Calculated properties

LAK on r2SCAN geometries run on a-In–Ga–Zn–O with cation ratio In:Ga:Zn = 1:2:1, O atom (bonded to 2 In, 1 Ga and 1 Zn; 3.03 Å from the defect) at interstitial H (charge -1; as a hydroxyl; nearest metals Ga at 2.5 Å, Ga at 2.5 Å, Ga at 2.8 Å, In at 2.8 Å and In at 3.0 Å) (remark: such values missed their lab check; a learned potential made the glass; it may ionize in a larger cell; metals trap two of the electrons, and in HSE06 such forms are almost never as stable as charge +1; includes a lasting rearrangement of the glass) finished: quadrupole coupling C_Q of ¹⁷O = -1.71 MHz
RPBE//r2SCAN+rVV10 run on fluorinated α-Al2O3 (0001) surface with an F coverage of 10.2 nm⁻², ligand transfer F* + AlCl(CH3)2 → CH3* + AlFCl(CH3), which hands CH3 to a top Al atom (originally bonded to 2 O and 2 F), 1.37 nm^2 surface supercell (remark: r2SCAN+rVV10 missed its lab check on barriers; a higher saddle may lie on the way; a more strongly bound state lies off this path; the starting site has a lower form) finished: overall barrier (largest rise from any state to a later one, desorption included) = 0.70 eV
r2SCAN on r2SCAN+rVV10 geometries run on amorphous Si3N4 with NH2 and NH surface densities of 4.3 and 4.3 nm⁻², respectively, intact adsorbed SiMe3(NMe2), coverage 0.86 × 10¹⁴ cm⁻² (remark: one small patch, and a learned potential made the glass; the surface is metastable, as it has a lower form) finished: shift of the vacuum level by the adsorbate (relative to the adsorbate-free surface) = -0.19 eV
r²SCAN run on nitrogen-vacancy–hydrogen complex near the interface of SiO2-capped polar Al0.25Ga0.75N, depth 1.3 Å in Al0.25Ga0.75N from interface 1 between metal-polar (0001) Al0.25Ga0.75N and SiO2 (remark: one site in one model; the passivant doesn't stay bonded at the defect; the defect moves or rebonds away from this site; its depth differs with its charge; this method missed its lab check) finished: O-H bond length (charge state +2) = 0.980 Å, harmonic O-H stretch wavenumber (charge state +2) = 3500 cm-1, anharmonic O-H stretch wavenumber (charge state +2) = 3287 cm-1, harmonic O-D stretch wavenumber (charge state +2) = 2548 cm-1, anharmonic O-D stretch wavenumber (charge state +2) = 2435 cm-1
HSE run on Si dangling bond with three N back-bonds plus an added S atom near the interface between SiO2 and Si3N4, a-Si3N4 side of interface 1, d = 6.8 Å (remark: one site in one model; shallow levels aren't counted; a lower structure may be missing; the passivant also bonds to other atoms; the passivant doesn't stay bonded at the defect; the defect moves or rebonds away from this site; its rebonding leaves an atom further out short of a bond) finished: stable charge with the Fermi level at the VBM of amorphous Si3N4 = 3 e, stable charge with the Fermi level at the CBM of amorphous Si3N4 = -3 e
HSE run on interstitial H near the interface of monoclinic ZrO2(001) on amorphous SiO2, 0.7 Å into the amorphous SiO2 from interface 1, bonded to 1 O at charge +1, bonded to 1 Si at charge -1, Fermi level at the VBM of monoclinic ZrO2, against H2 molecules (remark: one site in one model; its depth differs with its charge; not checked against measurements) finished: formation energy (charge +1) = -3.99 eV
r2SCAN+rVV10 run on α-cristobalite SiO2(101) with a single-silanol surface concentration of 4.9 × 10¹⁴ cm⁻², reaction O-H* + In(acac)3 → O-In(acac)2* + Hacac (first ligand exchange), slab area 1.63 nm² per cell finished: length of the new In-O bond in the product = 2.03 Å
rev-vdW-DF2 run on Si2H6(ads) on (Co,Si)-terminated CoSi(100) with PF3(ads) already present at 4.3 nm⁻², cell cross-section 1.17 nm^2 (remark: this method missed its lab check on clean surfaces; an adsorbed state may be short-lived; it may split as it lands) finished: change in adsorption energy from the clean surface (positive if weaker) = 1.14 eV
HSE run on an O vacancy near the interface of amorphous Al2O3 on ZnO(11-20), 5.5 Å into the ZnO from interface 1, at a site bonded to 4 Zn (remark: one site in one model; this method missed its lab check) finished: transition level above valence band of ZnO (+2/0) = 1.63 eV, transition level below conduction band of ZnO (+2/0) = 0.89 eV, transition level above valence band of amorphous Al2O3 (+2/0) = 1.40 eV, transition level below conduction band of amorphous Al2O3 (+2/0) = 4.04 eV
harmonic transition-state theory on RPBE//rev-vdW-DF2 run on the reaction CH3CH2I* → CH2CH2I* + H* on Ir(111) precovered with 1.9 (Cp) per nm², 1.61 nm² cell (remark: the layer has a lower arrangement that the search missed; any barrier to entering the layer is left out; further bonds break past the saddle) finished: log10 of the reaction probability per collision from the gas (300 °C, if the layer doesn't block it) = -8.4
r²SCAN run on amorphous indium-gallium oxide (3:1 In:Ga), O atom (bonded to 3 In and 1 Ga; 3.27 Å from the defect) at an O vacancy holding one H (charge +1; as H on metal; the missing O was bonded to 4 In; nearest metals In at 2.0 Å, In at 2.2 Å, In at 2.4 Å, In at 2.6 Å and In at 3.3 Å) (remark: such values missed their lab check; a learned potential made the glass) finished: quadrupole coupling C_Q of ¹⁷O = 1.31 MHz, field-gradient asymmetry η = 0.22
r2SCAN+rVV10 run on tetragonal SrTiO3(001) with TiO2 termination, initially bare, after uptake of 0.8 HBr/nm², 1.21 nm^2 surface supercell finished: mean Bader charge (added H bonded to 1 O) = 0.59 e, mean H-O bond length (added H bonded to 1 O) = 0.969 Å